Computed values

crystal; system; method; remark; result
a-SiC:H (42 at.% H, Si40C44H60); one H2 molecule, bottleneck of the migration path in one cell (ring of 12 Si, 12 C), centred 1.54 Å from the nearest unperturbed host atom, with a shortest contact of 1.50 Å between H and H; r2SCAN+rVV10; "not checked against measurements; the glass is a bond-switching model"; "percolation barrier for permeation through the glass, measured from the free gas 0.84 eV; energy barrier for diffusion along the easiest path through the glass (highest point minus lowest-energy site) 0.87 eV; ZPE-corrected minus uncorrected permeation barrier 0.12 eV"
Cu(111) (clean surface); HfCl4 adsorbed, slab cell with a surface area of 0.88 nm²; transition-state theory on optB88-vdW//r2SCAN+rVV10; not checked against measurements; "Arrhenius activation energy for molecular desorption (250 °C) 0.67 eV; log10 k_des (k_des in s⁻¹) for desorption of the intact molecule at 150 °C 8.5; log10 k_des (k_des in s⁻¹) for desorption of the intact molecule at 250 °C 10.1; log10 k_des (k_des in s⁻¹) for desorption of the intact molecule at 350 °C 11.1; log10 k_des (k_des in s⁻¹) for desorption of the intact molecule at 450 °C 11.8"
gas-phase reaction TaCl4(acac) → TaCl4 + acac; acac: acetylacetonato; ωB97M-V//PBE0-D3(BJ); not checked against measurements; "bond dissociation enthalpy at 298 K 401.4 kJ mol⁻¹; Gibbs free energy change of the reaction at 298 K and 1 bar 335 kJ mol⁻¹; Gibbs free energy change of the reaction at 500 K and 1 bar 290 kJ mol⁻¹; Gibbs free energy change of the reaction at 700 K and 1 bar 246 kJ mol⁻¹"
gas-phase reaction cyclo[C(CH2CH3)(SiI3)CHCHCHCH] → EtCp + SiI3; -; optB88-vdW//PBE0-D3(BJ); not checked against measurements; heat of reaction, ΔH, at 298 K 233.4 kJ mol⁻¹
first transition state for cleavage of the Si–O bond in the SiO2 cluster model Si(OSiH3)2F-OSiH3 by NH2O⁻ in aqueous solution; "3 further explicit waters, etchant at 1 mol/L, associative path; at this point: Si-O forms and H transfer"; ωB97M-V/SMD//B3LYP-D4; -; "Si–O(leaving group) Wiberg bond index 0.73; IAO-derived charge of the silicon center 1.96 e; partial charge on the leaving oxygen from intrinsic atomic orbital analysis -1.01 e; WBI of the forming Si–O bond 0.19"
polar Pca2_1 HfO2(111) slab between the N faces of two WN(0001) electrodes shorted together; 6 cation layers thick, NiAs-type WN strained to match the film, abrupt interfaces, single domain, polarization referenced to cubic fluorite; LDA on r2SCAN+rVV10 geometries; "not checked against measurements; the electrode is strained by up to 5.0%; an electrode reconstructed"; E_z in the film (+z along the out-of-plane polarization) 5.6 MV/cm
Co(0001) (clean surface); "reaction [C6H5N]H* + CoCp2 → [C6H5N]Co(C5H5)* + CpH (CoCp2 = bis(cyclopentadienyl)cobalt) at a full inhibitor layer of aniline (bound by aniline → C6H6N* + ½ H2; 2.0 per nm²), less one molecule per cell,, in-plane cell area 1.47 nm², pressure of the gas 10 Pa"; transition-state theory on optB88-vdW//r2SCAN+rVV10; "not checked against measurements; a structure isn't fully relaxed; from a constrained structure, not a true saddle; with estimated vibrations"; lg(k/s⁻¹) for the reaction starting from the adsorbed state, 250 °C -15.4
amorphous Si3N4 surface with 4.3 NH2 nm⁻² and 4.3 NH nm⁻²; "RuO4 adsorbed on a full inhibitor layer of butylamine (bound by BuNH2 → C4H11N*; 1.7 per nm²), slab cell with a surface area of 1.16 nm²"; rev-vdW-DF2//r2SCAN+rVV10; "not checked against measurements; one patch of a glass that a learned potential made; the adsorbed precursor is ionized, so this holds only at about one per cell; the slab has a lower form"; energy change on adsorption of the intact molecule (negative if bound) -1.10 eV